Simulation summary

PBEsol gives Ge_Bi (site 1 of 3) in InBi3Se6 (Cm) (1 in 9) (remark: doubtful: it includes the strain energy of another functional's geometry) a substitution energy of 0.70 eV.
HSE06 predicts that Te_S (site 1 of 2) in Sc4S3 (Cmmm) (1 in 12) (remark: doubtful: it includes the strain energy of another functional's geometry) has a substitution energy of 2.24 eV.